At the r²SCAN with HSE06 band edges level, C at the O position in m-HfO₂ (site 4e at 0.43 0.17 0.66) shows a transition level ε(+4/+3) measured from the VBM of 2.18 eV, a transition level ε(+4/+3) measured down from the CBM of 3.51 eV, a transition level ε(-1/-2) measured from the VBM of 3.54 eV and a transition level ε(-1/-2) measured down from the CBM of 2.15 eV.

According to DFT (r2SCAN), the (110) facet of ZnTiN₂ (Pna2₁, No. 33) (outermost layer TiN, subsurface N, from the bulk band edges) has an electron affinity of 2.36 eV.